DFT results

We ran r2SCAN meta-GGA on Au3KTe4 in #223 and found that its volume is 30.1 Å³/atom.
We ran r2SCAN+rVV10 on Ni3Al2Se6 in P-3m1 (remark: the magnetic order is undecided) and found that its magnetic moment is 0.18 μB/atom.
When Al8Y3Ca in #160 is calculated with r2SCAN meta-GGA, the volume is 20.4 Å³/atom.
We ran r2SCAN+rVV10 on ZrYbS3 in #148 and found that its density is 5.21 g/cm³, its energy above competing phases is 49 meV/atom and its cohesive energy is 5.54 eV/atom.
When Sc7Zr11HgB34Bi in #156 is calculated with r2SCAN meta-GGA, the formation energy is -0.96 eV/atom.
When NbZnLaSrO6 in #4 is calculated with r2SCAN+U, scaled to measurement, the energy of Mn²⁺'s emission from r2SCAN+U is 1.50 eV.
We ran r2SCAN+rVV10 on BiSbS3 in #62 and found that its magnetic moment is 0.00 μB/atom.
We ran RPBE on Zn8Ni5(110) in #217 (remark: relaxed again to a volume 8% larger than its try's) and found that its adsorption energy of O by RPBE is 0.26 eV.
When Hg5Pd3La2(110) in #72 is calculated with r2SCAN meta-GGA, the surface energy is 0.70 J/m2.
When TiMgO2 in #194 is calculated with r2SCAN meta-GGA, the shear modulus is 169 GPa and the Young's modulus is 400 GPa.
When SnGe2I6 in #43 is calculated with r2SCAN+rVV10, the bulk modulus is 13 GPa.
When a H interstitial defect in chalcopyrite silver aluminum telluride is calculated with the study of a defect in DD-RSH-CAM (with r2SCAN's lattice and size correction), the defect's donor level by DD-RSH-CAM, below the conduction-band bottom is 1.36 eV, the defect's acceptor level by DD-RSH-CAM, above the valence-band top is 1.17 eV, the defect's deepest level by DD-RSH-CAM, from the nearer band edge is 1.17 eV and the formation energy of interstitial H⁺ at the valence-band top, from H2 gas, by DD-RSH-CAM is 0.88 eV.